First-principles data

| Crystal | Case | Functional | Remark | Result |
|---|---|---|---|---|
| (0001) surface of β-Si₃N₄ bearing 6.0 Si-H bonds and 6.0 NH groups per square nanometer | reaction Si-H* + aniline → Si-NHPh* + H2, 1.50 nm² cell, gas at 10 Pa | transition-state theory on optB88-vdW//r2SCAN+rVV10 | not checked against measurements | E_a,des of the gaseous product at 250 °C (Arrhenius) 0.03 eV; log10 of the first-order rate constant for desorption of the gaseous product in s⁻¹ at 250 °C 12.6 |
| methylated amorphous SiO₂ with 2.8 Si-CH₃/nm² and 1.4 OH/nm² (model of SiOCH) | reaction O-H* + Ru(EtCp)(NC4H4) → O-Ru(EtCp)* + pyrrole (Ru(EtCp)(NC4H4) = (ethylcyclopentadienyl)(pyrrolyl)ruthenium), 1.45 nm² cell, gas at 10 Pa | transition-state theory on r2SCAN+rVV10 | not checked against measurements; one patch of a glass that a learned potential made; the slab may have a lower form | E_a,des of the gaseous product at 250 °C (Arrhenius) 1.20 eV; log10 of the prefactor of desorption of the gaseous product in s⁻¹ at 250 °C 17.4; log10 of the first-order rate constant for desorption of the gaseous product in s⁻¹ at 250 °C 5.8 |